Computed values

Within BKS (force field), SiO2 (I41/amd) is found to have a total energy with respect to the P6322 structure of -173.5 meV atom⁻¹.